DFT results

amorphous Al oxynitride with 43% N
functional: r2SCAN+rVV10
remark: a learned potential made the glass
harmonic heat capacity (500 K): 1.01 J/(g K)
harmonic heat capacity (600 K): 1.06 J/(g K)

melt-quenched amorphous Ge$_{33}$Te$_{40}$Se$_{27}$
functional: r2SCAN+rVV10
remark: a learned potential made the glass
harmonic heat capacity (500 K): 0.255 J/(g K)
harmonic heat capacity (600 K): 0.256 J/(g K)